Calculated properties

With r²SCAN molecular dynamics, we obtain for the recoil ejection of HfCl from the surface of amorphous HfO2 with 6.7 OH per nm², then modified (OH replaced by Cl: 1.7 per nm²) (kick along the outward normal to the group HfCl as a whole with ligands that it shared with its neighbours, which has 6 Hf-O and 1 Cl-Hf bonds to the surface and whose Hf lies 3.57 Å below the highest atom, 1.19 nm² cell at 0 K, one trajectory after a recoil of 13.71 eV) (remark: may be off, as the trajectory didn't conserve energy well; a learned potential made the glass) a polar angle of the HfCl(OH)3 flight direction upon escape from the surface of 23 deg, a lateral kinetic energy of HfCl(OH)3 as it clears the surface of 0.20 eV, an internal (rotational + vibrational) kinetic energy of the ejected HfCl(OH)3 as it comes clear of 1.33 eV, a slab kinetic energy as HfCl(OH)3 clears the surface of 1.62 eV and a greatest atomic displacement in the substrate at the instant the recoiling HfCl(OH)3 escapes of 3.72 Å.